Simulation summary

aqueous-phase [Zn(C₂O₄)(OH)(H₂O)₂]−, distorted trigonal bipyramidal, singlet, ligand bound by 2 carboxyl O; ligand, in any protonation state: oxalate | ωB97M-V/SMD//B3LYP-D4 with no outer waters | smallest Wiberg bond index for carboxy O atoms bound to Zn: 0.11 | WBI_max for Zn–O(carboxyl): 0.14 | Zn–OH Wiberg bond index: 0.25 | minimum zinc–water Wiberg bond index: 0.08 | Zn–H₂O Wiberg bond order (highest value): 0.10